{"compound": "Fe2TiO4", "space_group": "Imma", "method": "DFT-PBE", "magnetic moment per atom [μB/atom]": 0.02, "measured": "Fe2TiO4 (spinel, Fd-3m): saturation moment per atom 0.0514 μB"}